First-principles data

SCAN predicts that FePtNi [P3m1] (remark: doubtful: it includes the strain energy of another functional's geometry) has an E_form of -0.17 eV atom⁻¹.
rev-vdW-DF2 gives SnMoS3Se [P3m1] an E_form of -0.45 eV atom⁻¹.
DFT (PBEsol) predicts that Pb5Ga3 [Pmmm] has an E_form of 0.07 eV atom⁻¹.
DFT (PBE) predicts that TiMo [Cmmm] has an E_form of -0.09 eV atom⁻¹.
DFT (PBEsol) gives ilmenite-type NaNbO3 [R-3] an E_form of -2.61 eV atom⁻¹. Experiment gives NaNbO3 (Pbcm) a formation enthalpy of -1315.9 kJ/mol (298 K).
PBE+D3(BJ) predicts that AgAlO2 [P3m1] (remark: doubtful: it includes the strain energy of another functional's geometry) has an E_form of -1.56 eV atom⁻¹.
DFT (PBE) gives ordered Hf0.5Ti0.5TaSi2 [Pmm2] an E_form of -0.34 eV atom⁻¹.
PET-OMat-S (machine-learned potential) gives PtSnV2Se8 [P3m1] (remark: doubtful: it includes the strain energy of another functional's geometry) an E_form of -0.45 eV atom⁻¹.